PBEsol ΔSCF on r2SCAN+rVV10 geometries run on Ir(111), with a quarter layer of O in fcc hollows (2×2), Br atom (in Br3Ti; bonded to Ti, and to Ir of the surface; one of 2 alike) of reacted TiBr4 (split into Br3Ti (on Ir and O) and Br (on Ir)), coverage 0.98 per nm² (remark: its lab check passed, but had no case like this; other products may be lower) finished: core-level Br 3d5/2 binding energy (from the Fermi level, calibrated to one measured line) = 68.29 eV
r²SCAN run on TaTiN₂ [I4₁/amd], zinc atom occupying a nitrogen lattice site, alloy with ordered site occupancies (remark: not checked against measurements) finished: solution energy (against bulk Zn and N2) = 6.66 eV
r²SCAN run on ZrB2 [P6/mmm], In migration by the vacancy mechanism, on Zr's site, paired with a vacancy of Zr finished: Bader charge of In (in the lowest state) = 1.09 e, magnetic moment of In (in the lowest state) = 0 μB, relaxation volume (in the lowest state) = -1.8 Å³, shortest In-B distance (in the lowest state) = 2.47 Å, shortest In-Zr distance (in the lowest state) = 3.03 Å
PBEsol ΔSCF on r2SCAN+rVV10 geometries run on amorphous HfO₂ bearing 6.7 OH groups per square nanometer, N atom (in a molecule with no bond to the surface; bonded to H and 2 Si; accepting an H bond from O, donating an H bond to O) of intact adsorbed SiMe3(NHSiMe3), coverage 0.84 × 10¹⁴ cm⁻² (remark: its lab check passed, but had no case like this; one small patch, and a learned potential made the glass) finished: core-level N 1s binding energy (from the vacuum level of the adsorbate-free surface, calibrated to one measured line) = 402.62 eV
r²SCAN run on titanium disilicide (TiSi₂) [Fddd], vanadium interstitial migration, lattice constants ordered as a < b < c (remark: not checked against measurements) finished: migration barrier (in all three dimensions) = 0.67 eV, solution energy at the highest saddle (against bulk V) = 3.11 eV
r2SCAN+rVV10 run on porous organosilicate glass (SiCOH) with a CH3:Si ratio of 2:3 (Si₂₇C₁₈O₄₅H₅₄ model), reaction Si-O + CH3OH → Si-OCH3 + H-O of one molecule with one Si-O bond, single site chosen for low product energy, bond length: 1.63 Å, attacked Si coordination: 3 O + 1 C, leaving O coordination: 2 Si, bond angle at that O: 138° (remark: this method missed its lab check on reaction energies; the glass is a bond-switching model) finished: reaction energy (from the free gas and the empty glass, negative if favourable) = -0.44 eV
B3LYP-D4/C-PCM run on first intermediate (INT1) in the aqueous reaction of HF with SiF₃-NHSi(NH₂)₃ (silicon nitride cluster model, Si-N scission), 3 further explicit waters, etchant at 1 mol/L, associative path; at this point: adduct finished: Si-N distance (bond to the leaving group) = 1.720 Å
r2SCAN ΔSCF run on amorphous Ga-Zn oxide (Ga:Zn = 1:2), Ga atom (neighbours O at 1.84, 1.86 and 1.91 Å; H at 1.58 Å; nearest metal Zn at 2.96 Å; 1.58 Å from the defect) at an O vacancy holding one H (charge +1; as H on metal; the missing O was bonded to 1 Ga and 3 Zn; nearest metals Ga at 1.7 Å, Zn at 2.2 Å, Zn at 2.3 Å, Zn at 2.6 Å and Zn at 3.4 Å) (remark: not checked against measurements; a learned potential made the glass; without the cell's charged background, about 0.2 eV higher per unit of positive charge) finished: core-level Ga 2p binding-energy shift (relative to its element's mean in the defect-free film) = 0.04 eV
HISS run on Zn substituting for Al near the a-Al₂O₃/a-InGaZnO₄ interface, 0.4 Å deep in the a-Al₂O₃ layer measured from interface 2, bonded to 4 O (remark: one site in one model; shallow levels aren't counted) finished: stable charge with the Fermi level at the VBM of amorphous InGaZnO4 = 1 e, stable charge with the Fermi level at the CBM of amorphous InGaZnO4 = -1 e
ωB97M-V with measured sublimation enthalpies and rev-vdW-DF2's formation energy of the solid run on Mo(N(CH₃)₂)4(g) + 2 SiH₃CH₃(g) → MoSi₂(s) + 4 CH₃NCH₂↑ + 4 H₂↑ + 2 CH₄↑ (remark: this method missed its lab check) finished: reaction enthalpy at 298 K = -0.19 eV
r2SCAN+rVV10 run on fluorinated (111)-oriented slab of bixbyite In₂O₃ with 3.4 × 10¹⁴ fluorine atoms per cm², ligand transfer F* + GaCl3 → Cl* + GaFCl2, which hands Cl to a top In atom (originally bonded to 3 O and 3 F), lateral cell area of 1.78 nm² (remark: this method missed its lab check on barriers; a higher saddle may lie on the way; a more strongly bound state lies off this path; the reagent may bind far more strongly at the surface's O) finished: overall barrier (largest rise from any state to a later one, desorption included) = 2.35 eV
harmonic transition-state theory on rev-vdW-DF2 run on reaction Mo(PhEt)2* → Mo(cyclo[C(CHCH3)CHCHCHCHCH])(PhEt)* + H* on Mo(321) precovered with 7.8 O per nm², 1.67 nm² cell, PhEt: ethylbenzene (remark: this method missed its lab check on clean surfaces' barriers; may be too fast, as any rise to the separated fragments isn't counted) finished: log10 of the reaction probability per collision from the gas (300 °C, if the layer doesn't block it) = 0.0
PBEsol with a finer k-mesh on r2SCAN+rVV10 geometries run on wurtzite Al₀.₆₇Sc₀.₃₃N(0001) capacitor with short-circuited Pt(111) electrodes, 8 cation planes thick, ordered alloy with zigzag chains of the rarer cation, fcc Pt strained to fit the film, abrupt single-domain model, with 1 N removed and 1 O added for each outermost cation at its top interface, polarized away from the top interface (remark: not checked against measurements; includes any change in the interface's reconstruction) finished: energy change from the stoichiometric interface (relative to N2 and O2 at 0 K, uncorrected) = -3.00 eV per N replaced
optB88-vdW//rev-vdW-DF2 run on the reaction Al(N(CH3)2)2I* → Al(N(CH3)2)I* + N(CH3)2* on Al/Cu-terminated θ-CuAl2(101) (remark: the same calculation in rev-vdW-DF2 missed its lab check) finished: activation barrier from the adsorbed reactant = 0.66 eV, energy of the transition state relative to the gas-phase reactant = -1.94 eV
DD-RSH-CAM run on indium gallium zinc oxide (ZnInGaO₄) [R3m], sodium atom occupying a gallium lattice site finished: emission width at 300 K (electron capture at charge 0) = 0.65 eV
r²SCAN run on rhodium silicide (RhSi) [Pnma], potassium atom occupying a silicon lattice site finished: Bader charge of K = 0.57 e, magnetic moment of K = 0 μB, relaxation volume = 14.2 Å³, shortest K-Rh distance = 2.53 Å, shortest K-Si distance = 2.94 Å